First-principles data

vdW-DF-cx predicts that cubic Li2S has a lattice parameter a of 5.707 angstrom. In the lab, it shows a = 5.708 Å (antifluorite).